Si40C44H60 model of a-SiC:H at 42 at% H, one Xe atom, single-cell bottleneck, center-to-nearest-atom distance 1.45 Å in the pristine glass, closest approach 2.53 Å between Xe and H
functional: r2SCAN+rVV10
remark: not checked against measurements; the glass is a bond-switching model
bottleneck energy of the easiest permeation path through the glass, relative to the permeant in vacuum: 2.16 eV
ETS − E_min for diffusion (TS: highest point of the easiest path through the glass, min: lowest-energy site): 2.06 eV
zero-point contribution to the permeation barrier: 0.01 eV

amorphous SiOₓ with x = 1.5 (modelled as Si44O66), one H2O molecule, at one cell's bottleneck, in a ring of 7 Si and 6 O atoms, centred 1.92 Å from the nearest atom of the undisturbed glass, closest contact H to O 1.60 Å
functional: r2SCAN+rVV10
remark: not checked against measurements; the glass is a bond-switching model
bottleneck energy of the easiest permeation path through the glass, relative to the permeant in vacuum: 0.21 eV
ETS − E_min for diffusion (TS: highest point of the easiest path through the glass, min: lowest-energy site): 0.86 eV
zero-point contribution to the permeation barrier: 0.13 eV

organosilicate glass (SiCOH) with one methyl group to three Si (modelled as Si30C10O55H30), one Ne atom, at one cell's bottleneck, in a ring of 9 Si and 9 O atoms, centred 2.15 Å from the nearest atom of the undisturbed glass, closest contact Ne to H 2.27 Å
functional: rev-vdW-DF2 on r2SCAN+rVV10 geometries
remark: not checked against measurements; the glass is a bond-switching model
bottleneck energy of the easiest permeation path through the glass, relative to the permeant in vacuum: 0.16 eV
ETS − E_min for diffusion (TS: highest point of the easiest path through the glass, min: lowest-energy site): 0.25 eV

P-doped amorphous SiO2 (PSG) with eight Si atoms for every P atom (simulation cell Si32P4O74), one NH3 molecule, diffusion bottleneck of a single cell, ring with 11 Si, 1 P and 12 O, center 1.79 Å from the nearest atom of the guest-free host, shortest contact d(N–Si) = 1.94 Å
functional: rev-vdW-DF2 on r2SCAN+rVV10 geometries
remark: not checked against measurements; the glass is a bond-switching model
bottleneck energy of the easiest permeation path through the glass, relative to the permeant in vacuum: 0.11 eV
ETS − E_min for diffusion (TS: highest point of the easiest path through the glass, min: lowest-energy site): 0.74 eV

porous organosilica glass (SiCOH) with Me/Si = 2/3 (simulation cell: Si27C18O45H54), one CH4 molecule, single-cell bottleneck, center-to-nearest-atom distance 2.39 Å in the pristine glass, closest approach 2.29 Å between H and O
functional: r2SCAN+rVV10
remark: not checked against measurements; the glass is a bond-switching model; a lower path may be missing; the top is approximate, as no saddle converged
bottleneck energy of the easiest permeation path through the glass, relative to the permeant in vacuum: -0.14 eV
ETS − E_min for diffusion (TS: highest point of the easiest path through the glass, min: lowest-energy site): 0.11 eV
zero-point contribution to the permeation barrier: 0.04 eV

organosilicate glass (SiCOH) with CH2 as a quarter of its bridges (modelled as Si32C16O48H32), one NH3 molecule, at one cell's bottleneck, in a ring of 8 Si, 3 C and 5 O atoms, centred 2.3 Å from the nearest atom of the undisturbed glass, closest contact H to H 1.88 Å
functional: PBE0-D3(BJ) on r2SCAN+rVV10 geometries
remark: not checked against measurements; the glass is a bond-switching model
bottleneck energy of the easiest permeation path through the glass, relative to the permeant in vacuum: 0.16 eV
ETS − E_min for diffusion (TS: highest point of the easiest path through the glass, min: lowest-energy site): 0.62 eV

a-SiBCN (8 at.% H, Si28B24N54C8H10 supercell), one He atom, migration bottleneck in a single cell, within a ring of 4 Si, 5 B and 9 N, nearest atom of the unperturbed glass 1.82 Å from the center, He–H the shortest contact at 1.91 Å
functional: r2SCAN+rVV10
remark: not checked against measurements; the glass is a bond-switching model
bottleneck energy of the easiest permeation path through the glass, relative to the permeant in vacuum: 0.10 eV
ETS − E_min for diffusion (TS: highest point of the easiest path through the glass, min: lowest-energy site): 0.15 eV
zero-point contribution to the permeation barrier: 0.03 eV

amorphous ZrO2, one Ne atom, at one cell's bottleneck, in a ring of 5 Zr and 5 O atoms, centred 1.61 Å from the nearest atom of the undisturbed glass, closest contact Ne to O 2.12 Å
functional: PBE0-D3(BJ) on r2SCAN+rVV10 geometries
remark: not checked against measurements; a learned potential made the glass; bonds of the glass change
bottleneck energy of the easiest permeation path through the glass, relative to the permeant in vacuum: 3.19 eV
ETS − E_min for diffusion (TS: highest point of the easiest path through the glass, min: lowest-energy site): 2.73 eV

a-Si2N2O, one H2 molecule, bottleneck geometry for a single cell: centre to nearest atom of the empty glass 1.97 Å, ring composition 6 Si, 2 N and 4 O, shortest guest–glass separation H···O 2.13 Å
functional: PBE0-D3(BJ) on r2SCAN+rVV10 geometries
remark: not checked against measurements; a learned potential made the glass
bottleneck energy of the easiest permeation path through the glass, relative to the permeant in vacuum: 0.98 eV
ETS − E_min for diffusion (TS: highest point of the easiest path through the glass, min: lowest-energy site): 1.18 eV

a-Al3O3N, one Ar atom, bottleneck geometry for a single cell: centre to nearest atom of the empty glass 1.76 Å, ring composition 5 Al, 1 N and 4 O, shortest guest–glass separation Ar···O 2.42 Å
functional: rev-vdW-DF2 on r2SCAN+rVV10 geometries
remark: not checked against measurements; a learned potential made the glass; bonds of the glass change
bottleneck energy of the easiest permeation path through the glass, relative to the permeant in vacuum: 4.89 eV
ETS − E_min for diffusion (TS: highest point of the easiest path through the glass, min: lowest-energy site): 3.26 eV

hydrogenated amorphous silicon nitride (SiN:H) with 20% H (modelled as Si44N62H26), one NH3 molecule, at one cell's bottleneck, in a ring of 6 Si and 6 N atoms, centred 2.03 Å from the nearest atom of the undisturbed glass, closest contact H to N 1.49 Å
functional: PBE0-D3(BJ) on r2SCAN+rVV10 geometries
remark: not checked against measurements; the glass is a bond-switching model; for the intact gas, which may also react with the glass; a lower path may be missing
bottleneck energy of the easiest permeation path through the glass, relative to the permeant in vacuum: 1.58 eV
ETS − E_min for diffusion (TS: highest point of the easiest path through the glass, min: lowest-energy site): 2.58 eV

densified a-SiO2, one H2O molecule, bottleneck of one cell, ring = 10 Si + 10 O, d(bottleneck center–nearest atom) = 1.91 Å in the unperturbed host, guest–host d_min = 1.69 Å for H···O
functional: rev-vdW-DF2 on r2SCAN+rVV10 geometries
remark: not checked against measurements; the glass is a bond-switching model
bottleneck energy of the easiest permeation path through the glass, relative to the permeant in vacuum: 0.68 eV
ETS − E_min for diffusion (TS: highest point of the easiest path through the glass, min: lowest-energy site): 1.19 eV

amorphous SiOCN with 11% H (modelled as Si40O40N18C10H14), one H2 molecule, at one cell's bottleneck, in a ring of 8 Si, 2 C, 1 N and 5 O atoms, centred 2.1 Å from the nearest atom of the undisturbed glass, closest contact H to O 2.16 Å
functional: PBE0-D3(BJ) on r2SCAN+rVV10 geometries
remark: not checked against measurements; the glass is a bond-switching model
bottleneck energy of the easiest permeation path through the glass, relative to the permeant in vacuum: 0.27 eV
ETS − E_min for diffusion (TS: highest point of the easiest path through the glass, min: lowest-energy site): 0.43 eV

BSG (Si30B8O72, B:Si = 4:15), one Ar atom, bottleneck of one cell, ring = 8 Si + 8 O, d(bottleneck center–nearest atom) = 2.04 Å in the unperturbed host, guest–host d_min = 2.73 Å for Ar···O
functional: r2SCAN+rVV10
remark: not checked against measurements; the glass is a bond-switching model
bottleneck energy of the easiest permeation path through the glass, relative to the permeant in vacuum: 0.85 eV
ETS − E_min for diffusion (TS: highest point of the easiest path through the glass, min: lowest-energy site): 1.12 eV
zero-point contribution to the permeation barrier: 0.02 eV

amorphous silicon oxycarbide with 9% C and no H (modelled as Si42C10O64), one CO molecule
functional: PBE0-D3(BJ) on r2SCAN+rVV10 geometries
remark: not checked against measurements; the glass is a bond-switching model; for the intact gas, which may also react with the glass
median permeation barrier over 5 cells (highest point on the lowest-barrier path through the glass, relative to the free gas): 0.49 eV
median diffusion barrier over 5 cells (highest point on the lowest-barrier path through the glass, relative to the lowest-energy site): 0.84 eV

borophosphosilicate glass with three B and two P to 14 Si (modelled as Si28B6P4O75), one CO molecule, at one cell's bottleneck, in a ring of 5 Si, 1 B, 1 P and 7 O atoms, centred 2.03 Å from the nearest atom of the undisturbed glass, closest contact C to O 2.41 Å
functional: r2SCAN+rVV10
remark: not checked against measurements; the glass is a bond-switching model
bottleneck energy of the easiest permeation path through the glass, relative to the permeant in vacuum: 0.69 eV
ETS − E_min for diffusion (TS: highest point of the easiest path through the glass, min: lowest-energy site): 0.94 eV
zero-point contribution to the permeation barrier: 0.05 eV

a-HfAl2O5, one H2O molecule, single-cell bottleneck, center-to-nearest-atom distance 1.73 Å in the pristine glass, closest approach 1.30 Å between H and O
functional: r2SCAN on r2SCAN+rVV10 geometries
remark: not checked against measurements; a learned potential made the glass; for the intact gas, which may also react with the glass
bottleneck energy of the easiest permeation path through the glass, relative to the permeant in vacuum: 1.57 eV

hydrogenated amorphous silicon carbonitride (SiCN:H) with 21% H (modelled as Si46N32C26H28), one H2 molecule
functional: r2SCAN+rVV10
remark: not checked against measurements; the glass is a bond-switching model; for the intact gas, which may also react with the glass
median permeation barrier over 5 cells (highest point on the lowest-barrier path through the glass, relative to the free gas): 0.86 eV
zero-point-corrected permeation barrier (maximum along the most favorable pathway through the glass, referenced to the isolated gas-phase species, median of 5 simulation cells): 1.00 eV
median diffusion barrier over 5 cells (highest point on the lowest-barrier path through the glass, relative to the lowest-energy site): 0.99 eV
activation energy for diffusion with ZPE correction (peak of the most favourable route through the glass, measured from the lowest-energy site, median across 5 cells): 1.04 eV

a-AlN, one H2 molecule, bottleneck of one cell, ring = 3 Al + 3 N, d(bottleneck center–nearest atom) = 1.63 Å in the unperturbed host, guest–host d_min = 1.67 Å for H···N
functional: PBE0-D3(BJ) on r2SCAN+rVV10 geometries
remark: not checked against measurements; a learned potential made the glass; for the intact gas, which may also react with the glass
bottleneck energy of the easiest permeation path through the glass, relative to the permeant in vacuum: 4.69 eV
ETS − E_min for diffusion (TS: highest point of the easiest path through the glass, min: lowest-energy site): 4.28 eV

a-Si4O5N2, one Ar atom
functional: r2SCAN+rVV10
remark: not checked against measurements; a learned potential made the glass
median permeation barrier over 5 cells (highest point on the lowest-barrier path through the glass, relative to the free gas): 2.15 eV
zero-point-corrected permeation barrier (maximum along the most favorable pathway through the glass, referenced to the isolated gas-phase species, median of 5 simulation cells): 2.18 eV
median diffusion barrier over 5 cells (highest point on the lowest-barrier path through the glass, relative to the lowest-energy site): 2.42 eV
activation energy for diffusion with ZPE correction (peak of the most favourable route through the glass, measured from the lowest-energy site, median across 5 cells): 2.44 eV

hydrogenated amorphous carbon (a-C:H) with 36% H (modelled as C96H54), one Ne atom, at one cell's bottleneck, centred 1.65 Å from the nearest atom of the undisturbed glass, closest contact Ne to H 1.85 Å
functional: rev-vdW-DF2 on r2SCAN+rVV10 geometries
remark: not checked against measurements; the glass is a bond-switching model
bottleneck energy of the easiest permeation path through the glass, relative to the permeant in vacuum: 0.96 eV
ETS − E_min for diffusion (TS: highest point of the easiest path through the glass, min: lowest-energy site): 1.02 eV

hydrogenated amorphous silicon carbon nitride (SiCN:H) with 39 at.% H (model composition Si36N22C28H54), one Ne atom
functional: r2SCAN+rVV10
remark: not checked against measurements; the glass is a bond-switching model
median permeation barrier over 5 cells (highest point on the lowest-barrier path through the glass, relative to the free gas): 0.11 eV
zero-point-corrected permeation barrier (maximum along the most favorable pathway through the glass, referenced to the isolated gas-phase species, median of 5 simulation cells): 0.13 eV
median diffusion barrier over 5 cells (highest point on the lowest-barrier path through the glass, relative to the lowest-energy site): 0.24 eV
activation energy for diffusion with ZPE correction (peak of the most favourable route through the glass, measured from the lowest-energy site, median across 5 cells): 0.24 eV

a-TiO2, one H2O molecule, single-cell bottleneck, center-to-nearest-atom distance 1.88 Å in the pristine glass, closest approach 1.32 Å between H and O
functional: r2SCAN on r2SCAN+rVV10 geometries
remark: not checked against measurements; a learned potential made the glass; for the intact gas, which may also react with the glass; the gas reacts beyond the saddle; a lower path may be missing
bottleneck energy of the easiest permeation path through the glass, relative to the permeant in vacuum: 1.58 eV
ETS − E_min for diffusion (TS: highest point of the easiest path through the glass, min: lowest-energy site): 2.13 eV

a-Al2O3, one Kr atom, single-cell bottleneck, center-to-nearest-atom distance 1.73 Å in the pristine glass, closest approach 2.57 Å between Kr and O
functional: r2SCAN on r2SCAN+rVV10 geometries
remark: not checked against measurements; a learned potential made the glass; bonds of the glass change; the gas only turns or shifts at the saddle; one of the path's saddles is unconfirmed, so the barrier may be too low; a lower path may be missing
bottleneck energy of the easiest permeation path through the glass, relative to the permeant in vacuum: 7.43 eV
ETS − E_min for diffusion (TS: highest point of the easiest path through the glass, min: lowest-energy site): 4.68 eV

amorphous Ta2O5, one H2O molecule, at one cell's bottleneck, in a ring of 5 Ta and 5 O atoms, centred 1.7 Å from the nearest atom of the undisturbed glass, closest contact H to O 1.77 Å
functional: PBE0-D3(BJ) on r2SCAN+rVV10 geometries
remark: not checked against measurements; a learned potential made the glass; for the intact gas, which may also react with the glass; a lower path may be missing
bottleneck energy of the easiest permeation path through the glass, relative to the permeant in vacuum: 1.15 eV
ETS − E_min for diffusion (TS: highest point of the easiest path through the glass, min: lowest-energy site): 2.27 eV

Si22C22O33H66 model of organosilicate glass (SiCOH) with a methyl-to-silicon ratio of 1, one CH4 molecule, at the bottleneck of one simulation cell, centered 1.76 Å from the nearest atom of the unperturbed glass, shortest guest–host contact H···H 2.08 Å
functional: rev-vdW-DF2 on r2SCAN+rVV10 geometries
remark: not checked against measurements; the glass is a bond-switching model; the gas only turns or shifts at the saddle; a lower path may be missing; the top is approximate, as no saddle converged
bottleneck energy of the easiest permeation path through the glass, relative to the permeant in vacuum: 0.61 eV
ETS − E_min for diffusion (TS: highest point of the easiest path through the glass, min: lowest-energy site): 0.84 eV

SiN:H (Si-rich, amorphous, H content 13 at.%, model Si52N56H16), one H2O molecule, in the ring of 8 Si and 6 N atoms forming one cell's bottleneck, centred 1.73 Å from the nearest atom of the undisturbed network, closest approach 1.19 Å (H to H)
functional: rev-vdW-DF2 on r2SCAN+rVV10 geometries
remark: not checked against measurements; the glass is a bond-switching model; for the intact gas, which may also react with the glass
bottleneck energy of the easiest permeation path through the glass, relative to the permeant in vacuum: 4.20 eV
ETS − E_min for diffusion (TS: highest point of the easiest path through the glass, min: lowest-energy site): 4.74 eV

fluorosilicate glass (SiOF) with 7% F (modelled as Si36F8O68), one NH3 molecule, at one cell's bottleneck, in a ring of 10 Si and 10 O atoms, centred 1.72 Å from the nearest atom of the undisturbed glass, closest contact N to Si 2.00 Å
functional: PBE0-D3(BJ) on r2SCAN+rVV10 geometries
remark: not checked against measurements; the glass is a bond-switching model
bottleneck energy of the easiest permeation path through the glass, relative to the permeant in vacuum: 0.25 eV
ETS − E_min for diffusion (TS: highest point of the easiest path through the glass, min: lowest-energy site): 0.70 eV